Computed values

Within hybrid DFT (HSE06), substitutional Ho on the Zn site (Ho_Zn) in 15R-zinc sulfide (Wyckoff position 3a (0, 0, 0.4)) (remark: further charges may be stable; 4f levels left out) is found to have a donor level (1+/0) above E_v of 3.38 eV and a donor level (1+/0) below E_c of 0.04 eV.

Substitutional Ce on the Sc site (Ce_Sc) in pyrochlore scandium disilicate was studied in r²SCAN with HSE06 band edges, where its donor level (1+/0) above E_v equals 3.30 eV and its donor level (1+/0) below E_c equals 2.38 eV.

Within hybrid DFT (HSE06), a F monovacancy (V_F) in SrBiS2F (P4/nmm) (remark: By its imaginary polar vibration the perfect crystal would distort at 0 K, and these numbers are for the undistorted form) is found to have a donor level (1+/0) above E_v of 1.22 eV and a donor level (1+/0) below E_c of 0.00 eV.

Within hybrid DFT (HSE06), the (001) surface of BaSiO3 (P212121) (ending in O over Ba, from the bulk band edges) is found to have an electron affinity of -0.1 eV.

A substitutionally disordered alloy of Ge0.333Si2.667N4 (P63/m) was studied in DFT (r2SCAN), where its average volume per atom equals 11 Å³/atom.

A Cu monovacancy (V_Cu) in YCuSe2 (P2/m) was studied in hybrid DFT (HSE06), where its acceptor level (0/1−) above E_v equals 0.03 eV and its acceptor level (0/1−) below E_c equals 1.58 eV.

A Sn–vacancy defect pair (Sn_In–V_Zn) in IGZO (P2/m) (ordered alloy structure) was studied in hybrid DFT (HSE06) (remark: the host may rearrange around Sn_In–v_Zn(+1); Sn_In–v_Zn can rearrange into a lower defect), where its M_tot (q = +1) equals 0 μB.

Within r²SCAN+rVV10 with HSE06 band edges, Cl on S's site in Ta2PdS6 (C2/m) (site 4i at 0.34 0 0.46, in the growth that favours it most) is found to have a ΔH_f (E_F = E_VBM + E_g/2) of 0.28 eV.

The (11-1) face of Cu2HgSiTe3Se (Cm) (terminated by half a layer of Hg over Se, from the bulk band edges) was studied in r²SCAN+rVV10, where its electron affinity equals 4.5 eV.

Within r²SCAN on a learned potential's paths, diffusion of interstitial Ba in Ba2Sn (Fm-3m) (ion charge: 2, path: the easiest) is found to have an activation energy for migration of 0.39 eV.

The (100) face of Zn3Sb4O6F6 (I-43m) (terminated by half a layer of O2F2 over 2 Sb, from the bulk band edges) was studied in DFT (r2SCAN), where its E_vac − E_VBM equals 7.2 eV.

Within r²SCAN with HSE06 band edges, substitutional P on the Si site (P_Si) in ZrSi2O6 (C2/c) (remark: further charges may be stable) is found to have a donor level (1+/0) above E_v of 5.03 eV and a donor level (1+/0) below E_c of 1.75 eV.

Within DFT (r2SCAN), the (10-10) face of EuZnSi (P63/mmc) (terminated by half a layer of Eu over ZnSi) is found to have an average surface stress (f_xx + f_yy)/2 (positive in tension) of -0.2 N/m.

Within r²SCAN+rVV10, C2H6NaO3PSe (P21/c) is found to have a calculated E_g (1L) of 4.34 eV.

The (001) surface of Ca4N2S (Cmcm) (ending in half a plane of CaS over Ca, from the bulk band edges) was studied in hybrid DFT (HSE06), where its E_vac − E_VBM equals 2.9 eV.

The (10-12) face of Sr6GaN5 (P63/mcm) (terminated by Sr over N) was studied in DFT (r2SCAN), where its outward relaxation of surface Sr atoms relative to the slab center equals -0.04 Å.